Calculated properties

* W_Ru at the RuAl(110)/α-quartz SiO₂(0001) coincidence interface with O-terminated SiO₂, substitutional at the Ru site under greatest compression, 1.26 nm² per solute, 10:6 supercell matching, rotation 0°, in-plane strain in SiO₂ of 1.1% and -1%: r2SCAN meta-GGA (remark: not checked against measurements; an idealized interface, with no sites tried inside the SiO2; the partner has distorted; may not be fully relaxed; the host has moments that may be an artifact; the interface was relaxed in a higher electronic state) E_seg relative to a substitutional site in bulk RuAl (negative if bound) -0.28 eV
* Σ3 (112)[11̄0] symmetric tilt CSL boundary in CsCl-type RuAl with Ru substituted by Si, Ru substitutional site, 1.3 Å off the boundary plane, 1 solute/0.87 nm²: r2SCAN meta-GGA (remark: not checked against measurements; the host has moments that may be an artifact) E_seg relative to a substitutional site in bulk RuAl (negative if bound) -0.74 eV